We ran PBEsol ΔSCF on r²SCAN+rVV10 geometries on an O atom (in O4Ru; bonded to Ru, and to 2 Mo of the surface) of reacted RuO4 (split into O3Ru (on Mo) and O (on Mo)) on Mo(110), with half a layer of O in threefold hollows (2×1) (coverage 0.89 per nm²) (remark: its lab check passed, but had no case like this; other products may be lower) and found that its oxygen 1s electron binding energy below the Fermi level after calibration against a single experimental peak is 530.43 eV.
When an O atom (in C2H5O2; bonded to H and C) of reacted acetic acid (turned into C2H5O2 (with H from the slab, on Si)) on Si(110) slab with every first-layer Si singly terminated by H (surface coverage 0.80 nm⁻²) is calculated with HSE06 ΔSCF on r²SCAN+rVV10 geometries (remark: other products may be lower), the O 1s BE (vs. E_vac of the adsorbate-free surface, one-point calibration to experiment) is 537.57 eV.
When a surface O atom (bonded to Si, and to Si of the adsorbate; 0.3 Å below the adsorbate-free surface's top heavy atom) beside the adsorbed product of the step O-Si(nPr)(OMe)2* + H → O-Si(OMe)2* + C3H8 (earlier: Si(nPr)(OMe)3 binds at O-H and loses OMe as MeOH) on α-cristobalite SiO2(101) with 4.9 single silanols per nm² (coverage 0.61 per nm²) is calculated with HSE06 ΔSCF on r²SCAN+rVV10 geometries (remark: its lab check passed, but had no case like this; the product may have lower forms), the O 1s BE (vs. E_vac of the adsorbate-free surface, one-point calibration to experiment) is 538.11 eV and the O 1s core-level shift with respect to the substrate line is 0.16 eV.
We ran r²SCAN ΔSCF on an O atom (bonded to 1 Ti at 1.92 Å and 2 Zr at 2.01 to 2.07 Å; 1.9 Å into the orthorhombic Hf0.5Zr0.5O2 from the electrode's outer plane that the polarization points away from) in a stack of TiN(111)/Hf0.5Zr0.5O2 (orthorhombic)/TiN(111) + 5.6 O/nm² (remark: atoms' shifts narrowly missed their lab check; one small model of the interface; the oxide has a head-to-head domain wall; the oxide's binding energies are probably too high) and found that its O 1s CEBE (zero at EF, scale calibrated to one measured line) is 530.33 eV.